Computed values

* calcium indium arsenide CaIn₂As₂ in R3̄m, (0001) slab, outermost layer In, subsurface As, from the bulk band edges: r2SCAN+rVV10 valence band maximum below the vacuum level 4.16 eV